fluorinated wurtzite ZnO(10-10) with 11.9 F per nm², Cl atom (in Cl4Ta; bonded to Ta, and to Zn of the surface; one of 2 alike) of reacted TaCl5 (split into Cl4Ta (on F, O and Zn) and Cl (on Zn)), coverage 0.75 per nm² by r2SCAN+rVV10 (remark: the surface is metastable, as it has a lower form; other products may be lower) -> bond length Cl-Ta 2.59 Å, bond length Cl-Zn (to the surface) 2.25 Å, height above the adsorbate-free surface's top heavy atom 1.7 Å